Simulation summary

r2SCAN gives the (10-10) surface of HfPt2O6 (space group P-31m) (13.5 Å film) a surface energy σ of 2.71 J m⁻². MACE-MPA-0 (machine-learned potential) predicts that a (001) slab of monoclinic rhodium diarsenide (RhAs2) (space group No. 14) (11.2 Å film) has a surface energy σ of 0.95 J m⁻². WC predicts that the (001) monoclinic AlCsSe2 surface (space group No. 15) (5.5 Å film) (remark: doubtful: it includes the strain energy of another functional's geometry) has a surface energy σ of 0.41 J m⁻². HSE06 gives the (010) surface of ScZrZn2 (space group Cmcm) (14.0 Å film) (remark: doubtful: it includes the strain energy of another functional's geometry) a surface energy σ of 1.64 J m⁻². HSE06 predicts that the (100) surface of Cd3Hg2SeTe4 (space group Imm2) (4.6 Å film) has a surface energy σ of 0.15 J m⁻². CHGNet 0.3.0 (machine-learned potential) gives the (100) tetragonal FePdOTe surface (space group No. 129) (5.8 Å film) a surface energy σ of 0.30 J m⁻². PBEsol gives the (110) orthorhombic Sn2Pt3 surface (space group No. 62) (8.9 Å film) a surface energy σ of 1.26 J m⁻². PBEsol gives the (11-20) hexagonal NbTa3C2N2 surface (space group No. 187) (6.0 Å film) a surface energy σ of 3.09 J m⁻². PBEsol predicts that the (111) cubic Pt3Ir surface (space group No. 221) (13.5 Å film) has a surface energy σ of 2.02 J m⁻². r2SCAN gives the (100) tetragonal Ta5Ti2 surface (space group No. 139) (4.9 Å film) a surface energy σ of 2.34 J m⁻². PET-OMAD-S (machine-learned potential) gives the (001) cubic PtBaGe surface (space group No. 198) (13.5 Å film) a surface energy σ of 0.88 J m⁻². HISS gives the (110) monoclinic MnCr5 surface (space group No. 12) (10.6 Å film) (remark: doubtful: it includes the strain energy of another functional's geometry) a surface energy σ of 4.10 J m⁻².